| Crystal | Space group | Method | Calculated excess of the smallest direct bandgap over the fundamental bandgap at the DD-RSH-CAM level [eV] |
|---|---|---|---|
| ZnBe2S3 | Imm2 | DD-RSH-CAM with spin-orbit coupling | 0.15 |
| BaZnBr4 | I4_1/a | DD-RSH-CAM with spin-orbit coupling | 0.00 |
| LiAgF6 | P-31c | DD-RSH-CAM with spin-orbit coupling | 0.08 |
| ZnSe | P4/nmm | DD-RSH-CAM with spin-orbit coupling | 0.00 |